Computed values

Ca6PdAu5 in Cmmm by DFT-r2SCAN => lattice constant a 5.078 Å, lattice constant b 15.23 Å, lattice constant c 7.178 Å, density 7.966 g/cm³, mean distance to the nearest neighbour 3.087 Å, shortest distance between two atoms 3.071 Å
CuAl5 in P-6m2 by DFT-r2SCAN => lattice constant a 2.810 Å, lattice constant c 13.23 Å